| Crystal | Space group | System | Theory | Surface energy [J/m²] |
|---|---|---|---|---|
| CsKNaSb | P-3m1 | (0001) face | DFT (r2SCAN) | 0.1 |
| RbBe2(BO3)F2 | R32 | (10-17) face | DFT (r2SCAN) | 0.6 |
| Mo3Mn | Pm-3n | (100) surface | DFT (r2SCAN) | 2.9 |
| ZrTiVMn3 | R3m | (0001) face | DFT (r2SCAN) | 2.4 |
| CoIr | P63/mmc | (0001) surface | DFT (r2SCAN) | 2.2 |
| UTi | P6/mmm | (10-13) face | DFT (r2SCAN) | 2.0 |
| Zr5Pt3C | P63/mcm | (11-20) surface | DFT (r2SCAN) | 2.0 |
| HfN2 | I4/mcm | (001) face, terminated at a different atomic plane | DFT (r2SCAN) | 3.8 |
| KFeO2 | Pna21 | (110) face | r2SCAN+U | 0.9 |
| Cs14(Te3)(PO4)4 | P1 | (010) face | DFT (r2SCAN) | 0.2 |
| Ca3InSbTe3 | Pm-3m | (110) face | r2SCAN+rVV10 | 0.6 |
| LaFeGeSi | Cmcm | (010) face | DFT (r2SCAN) | 1.4 |